Simulation summary

Compound, Symmetry, Case, Theory, Directionally averaged tensile surface stress [N/m]
orthorhombic TaBaRbS4(001), #62, "top layer Ba, then 2 S", r2SCAN+rVV10, 0.0